DFT results

Task: estimate the r²SCAN result for Ba<sub>2</sub>CuO<sub>2</sub>Cl (R-3m, No. 166) (300 K).
Answer: κ<sub>L</sub>,a 3.9 W/(m·K), lattice thermal conductivity along the b axis 3.9 W/(m·K) and c-axis lattice thermal conductivity 3.0 W/(m·K)

Task: estimate the r²SCAN result for Cd<sub>4</sub>ZnO<sub>5</sub> (R3m, No. 160) (300 K).
Answer: κ<sub>L</sub>,a 7.7 W/(m·K), lattice thermal conductivity along the b axis 7.7 W/(m·K) and c-axis lattice thermal conductivity 4.7 W/(m·K)